According to GGA-PBEsol, a neutral Zn vacancy in SrAu₂ZnSn in I4̄m2, no. 119 (25-atom cell, from the pure elements) has a defect formation enthalpy ΔHf of 0.7 eV.
At the r²SCAN level, BaSrGa2Al2 in P4mm shows a density of states N(E) averaged over approximately EF ± 0.4 eV of 0.269 states/eV per atom.
According to GGA-PBEsol, ordered AlP₀.₂₅As₀.₅Sb₀.₂₅ in I4̄2m, no. 121 has an E_f of -0.4 eV/atom.
According to WC, CoPt₇ in Fm3̄m, no. 225 (remark: doubtful: it includes the strain energy of another functional's geometry) has a mixing energy relative to Co and Pt in the Fm3̄m structure of -23.95 meV atom⁻¹.
According to r²SCAN, a neutral Mo-on-Ru antisite defect in Nb₂MoRu in P4/mmm, no. 123 (32-atom cell) has an average outward displacement of the defect's nearest neighbors of -0.005 Å and a displacement d_max of the most displaced host atom of 0.020 Å.
At the PET-OMat-S (machine-learned potential) level, a neutral Ni vacancy (4-fold site) in PtNi5Se8 in I-4m2 (28-atom cell, from the pure elements) shows a defect formation enthalpy ΔHf of 0.6 eV.
According to LDA, baddeleyite-type titania(010) surface in P2₁/c, no. 14 (9.7 Å film) (remark: doubtful: it includes the strain energy of another functional's geometry) has a specific surface energy of 2.5 J/m2. Experiment gives TiO2 (rutile, P42/mnm) a mean surface energy of 2.2 J/m² (calorimetry).
At the r²SCAN-L level, NbMo₂WIr₈Al₄ in I4/mmm, no. 139 shows a density of states N(E) averaged over approximately EF ± 0.4 eV of 0.355 states/eV per atom.
According to PET-OMAD-S (machine-learned potential), Ti₂Os₃RuSi₂ in Pn3̄m, no. 224 has a bulk modulus B0 of 262 GPa.
At the GGA-PBEsol level, a neutral Y vacancy (6-fold site) in Y₄TeSe₂ in R3̄m, no. 166 (28-atom cell) shows a density of states N(E) averaged over approximately EF ± 0.4 eV of 0.651 states/eV per atom.
According to r²SCAN, the (001) surface of Co4Ni5 in I4/mmm (6.9 Å film) has an average nearest-neighbor distance of 2.409 Å, a separation of the film's two opposite outermost atomic planes of 5.158 Å and a separation of the closest pair of atoms of 2.403 Å.
At the r²SCAN level, ordered Zr₀.₇₅Ti₀.₂₅Rh(110) surface in P4/mmm, no. 123 (8.8 Å film) shows a density of states N(E) averaged over approximately EF ± 0.2 eV of 0.773 states/eV per atom.